First-principles data

Calculations on dicarbonyl(cyclopentadienyl)(ethyl)ruthenium adsorbed on a full inhibitor layer of bis(dimethylamino)dimethylsilane (bound by SiMe2(NMe2)2 + H* → SiC4H12N* + C2H7N; 0.7 per nm²) on methyl-functionalized amorphous SiO2 (model of SiOCH) with 2.8 Si-CH3/nm² and 1.4 OH/nm² (1.45 nm² cell, gas at 10 Pa) with transition-state theory on optB88-vdW//r2SCAN+rVV10 (remark: not checked against measurements; one patch of a glass that a learned potential made; the slab may have a lower form; with estimated vibrations) yield a log10 of the fractional coverage of physisorbed or chemisorbed intact molecules in equilibrium with the gas at 250 °C, not counting reactions of -6.4.
With CCSD(T)//ωB97X-D3(BJ), we obtain for OH⁻ formation from gaseous Ba(OH)2 by electron-induced ion-pair dissociation, leaving Ba(OH)⁺ (remark: not checked against measurements) a thermochemical onset at 0 K of 7.25 eV.
With r²SCAN, we obtain for one Sn atom dissolved in the fluorosilicate dielectric (SiOF) with 7% F (charge +1, mean over cells) (remark: the glass is a bond-switching model) a Sn Bader charge, initial configuration of migration of 0.89 e, a total magnetization at the starting point of the migration path of 1 μ_B, a minimum Sn–neighbour separation at the beginning of the migration path of 2.48 Å and a strain energy of the amorphous host at the initial state of the hop of 0.42 eV.
With HSE06 on r2SCAN geometries, we obtain for an O atom (bonded to 3 Ga; 3.01 Å from the defect) at interstitial H (charge -1; as a hydroxyl; nearest metals Ga at 2.4 Å, Ga at 2.7 Å, Ga at 2.8 Å, Ga at 2.9 Å and Ga at 3.1 Å) in Ga2O3 (amorphous) (remark: such values missed their lab check; a learned potential made the glass; metals trap two of the electrons, and in HSE06 such forms are almost never as stable as charge +1) a NQCC C_Q for ¹⁷O of 5.94 MHz.
Calculations on an O atom (neighbours Zn at 1.96 Å (which has 3 O), Zn at 1.99 Å (4 O), Zn at 2.03 Å (4 O), Zn at 2.28 Å (5 O); 6.05 Å from the defect) at an O vacancy holding one H (charge 0; as H on metal; the missing O was bonded to 1 In and 2 Zn; nearest metals Zn at 1.8 Å, In at 2.2 Å, Zn at 2.5 Å, Zn at 2.8 Å and Zn at 3.0 Å) in amorphous In-Ga-Zn oxide (In:Ga:Zn = 1:3:6) with HSE06 on r2SCAN geometries (remark: not checked against measurements; a learned potential made the glass; it may ionize in a larger cell; this form is never the stable one in HSE06) yield a ¹⁷O isotropic hyperfine coupling constant of -46.6 MHz, an oxygen-17 principal hyperfine parameter A of smallest magnitude of -40.0 MHz, a principal value of A(¹⁷O) with the second-largest magnitude of -40.5 MHz and an oxygen-17 principal hyperfine parameter A of largest magnitude of -59.2 MHz.
Calculations on polar orthorhombic (Pca21) Hf0.5Zr0.5O2 with Ca on 6.25% of the cation sites and compensating vacancies on 3.12% of the O sites ((001) film at 0% biaxial strain, one quasi-random Hf15Zr15Ca2O62 cell, single domain, axis 1 the long one and 3 along the polarization as counted from fluorite) with LDA (remark: not checked against measurements) yield an out-of-plane d33,f of a substrate-clamped film of -3.44 pm/V.
Calculations on the gas-phase oxidative addition of SiH2Cl2 to Mo(CO)5 to form MoH(SiHCl2)(CO)5 with transition-state theory with Eckart tunneling on PW6B95-D3(BJ)//ωB97X-D3(BJ) (ωB97X-V for some structures) (remark: the same calculation in ωB97M-V missed its lab check on rates; in ωB97M-V at 300 °C it's limited by collisions, so only an upper bound; overstated, as the saddle lies below the reactants; may be far slower at low pressure; another path may be far faster) yield a log10 of the high-pressure-limit rate constant (cm³ molecule⁻¹ s⁻¹) at 100 °C of -9.6, a log10 of the high-pressure-limit rate constant (cm³ molecule⁻¹ s⁻¹) at 200 °C of -9.5, a log10 of the high-pressure-limit rate constant (cm³ molecule⁻¹ s⁻¹) at 300 °C of -9.7 and a log10 of the high-pressure-limit rate constant (cm³ molecule⁻¹ s⁻¹) at 400 °C of -10.1.
With PBEsol ΔSCF on r2SCAN+rVV10 geometries, we obtain for an N atom (in C9H24HfN3; bonded to 2 C and Hf, and to Zr of the surface; one of 2 alike) of the adsorbed product of the step O-H* + Hf(NEtMe)4 → O-Hf(NEtMe)3* + HNEtMe on hydroxylated monoclinic ZrO2(-111), with 4.5 bridging OH per nm² (coverage 0.75 per nm²) (remark: not checked against measurements; the product may have lower forms) a N 1s BE shift with respect to N attached to 2 C and one Hf in gas-phase tetrakis(ethylmethylamino)hafnium of -0.26 eV.